Calculated properties

We ran PET-OMAD-S (machine-learned potential) on Ag$_{3}$Cd$_{3}$AsP$_{2}$ [#174] (remark: without LO-TO splitting) and found that its maximum zone-center phonon frequency (no LO-TO splitting) is 249 cm-1.

We ran GGA-PBEsol on a 2D form of GeTe (remark: without LO-TO splitting) and found that its maximum zone-center phonon frequency (no LO-TO splitting) is 196 cm-1.

When TiSiN$_{2}$O [#9] (uniaxial strain ε = +1% along [001]) is calculated with GGA-PBEsol, the average volume per atom is 14.2 Å³/atom.

We ran DFT-LDA on ordered Hf$_{0.5}$Zr$_{0.5}$O$_{2}$ [#7] (biaxially strained by -2% in the (100) plane) and found that its calculated smallest direct gap is 3.885 eV.